Simulation summary

Mg2CdZn2Se5 in R3m, +1% biaxial strain in the (0001) plane; PBEsol+D3(BJ); E_strain: 1.404 meV/atom; mean in-plane stress σ∥ (positive = tensile): 0.904 GPa
Na3AuO in Pm-3m, +3% biaxial strain in the (001) plane, other dimensions held; DFT-r2SCAN; E_strain: 8.777 meV/atom; mean in-plane stress σ∥ (positive = tensile): 2.348 GPa